Simulation summary

* SnTiZrSe6, 2D form: r2SCAN ionization energy 6.02 eV
* trigonal Al3InP4 [P3m1], +3% biaxial strain in the (11-20) plane, other dimensions held: PBEsol0 calculated band gap 2.65 eV
* rhombohedral NiCo2Fe2 [R3m], on the lattice of Fe2Co2Pt: r2SCAN magnetic moment 2.10 μB/atom
* trigonal YLuO3 [P3m1], -0.5% uniaxial strain along [11-20]: PBEsol calculated minimum direct band gap 4.407 eV